First-principles data

argentic nitrate (Ag(NO3)2) (space group P21/c, no. 14) by r²SCAN+rVV10 shifted to the HSE06 gap → refractive index at 589 nm for light polarized at 30° to a 2.16, refractive index n_b at 589 nm 2.38, refractive index at 589 nm at 11° to the c axis 2.62
K5MnCl8 (space group Cmmm) by r²SCAN+U+rVV10 shifted to the HSE06 gap → n_a(589 nm) 1.65, refractive index n_b at 589 nm 1.54, real part of the refractive index for E ∥ c at 589 nm 1.66
YbYCl6 (space group C2, no. 5) by r²SCAN+rVV10 shifted to the HSE06 gap → n(589 nm, E ⊥ ab) 1.69, n_a(589 nm) 1.72, refractive index n_b at 589 nm 1.72
C14H14MoO6 (space group P-1, no. 2) by r²SCAN+rVV10 shifted to the HSE06 gap → index of refraction at 589 nm along a principal axis tilted 30° from b 1.79, refractive index at 589 nm at 20° to the c axis 1.91, refractive index at 589 nm for light polarized at 41° to a 1.93
BiMgCrO5 (space group P21/c, no. 14) by r²SCAN+U shifted to the HSE06 gap → refractive index n at 589 nm for polarisation normal to (100) 2.23, real part of the refractive index for E ∥ c at 589 nm 2.73, refractive index n_b at 589 nm 3.02
Ca7NbSi4O17F (space group Pc, no. 7) by r²SCAN shifted to the HSE06 gap → refractive index n_b at 589 nm 1.72, n (λ = 589 nm, E nearly ⊥ ab) 1.73, refractive index at 589 nm for light polarized at 3° to a 1.74
C8H12CuN4O6V2 (space group P21/c, no. 14) by r²SCAN+rVV10 shifted to the HSE06 gap → refractive index at 589 nm at 24° to the c axis 1.82, refractive index n_b at 589 nm 1.86, refractive index at 589 nm for light polarized at 54° to a 1.99
KMoCl6 (space group C2/c, no. 15) by r²SCAN+U+rVV10 shifted to the HSE06 gap → refractive index n_b at 589 nm 2.45, refractive index at 589 nm at 26° to the c axis 2.49, refractive index at 589 nm for light polarized at 32° to a 2.78
FeP2O7 (space group C2/m, no. 12) by r²SCAN+U shifted to the HSE06 gap → refractive index at 589 nm at 12° to the c axis 1.76, refractive index n_b at 589 nm 1.89, refractive index at 589 nm for light polarized at 42° to a 2.46
BaSrY4Cu2O10 (space group Pmc21, no. 26) by r²SCAN shifted to the HSE06 gap → n_a(589 nm) 2.04, refractive index n_b at 589 nm 1.96, real part of the refractive index for E ∥ c at 589 nm 2.05
HgSb2S4 (space group C2/m) by r²SCAN+rVV10 shifted to the HSE06 gap → n(589 nm, E ⊥ ab) 3.40, n_a(589 nm) 3.78, refractive index n_b at 589 nm 3.95
Pb4GeTe5 (space group I4) by r²SCAN shifted to the HSE06 gap + SOC → n_o(589 nm) 4.89, real part of the refractive index for E ∥ c at 589 nm 5.88
BaFe(PO4)(OH) (space group P212121, no. 19) by r²SCAN+U shifted to the HSE06 gap → n_a(589 nm) 1.77, refractive index n_b at 589 nm 1.77, real part of the refractive index for E ∥ c at 589 nm 1.78
YScI6 (space group C2) by r²SCAN shifted to the HSE06 gap + SOC → n (λ = 589 nm, E nearly ⊥ ab) 2.22, refractive index n_b at 589 nm 2.30, refractive index at 589 nm for light polarized at 3° to a 2.30
glaserite-type K3YbV2O8 by r²SCAN shifted to the HSE06 gap → n_o(589 nm) 1.72, real part of the refractive index for E ∥ c at 589 nm 1.77
Na5VO4F2 (space group Amm2, no. 38) by r²SCAN shifted to the HSE06 gap → n_a(589 nm) 1.62, refractive index n_b at 589 nm 1.63, real part of the refractive index for E ∥ c at 589 nm 1.64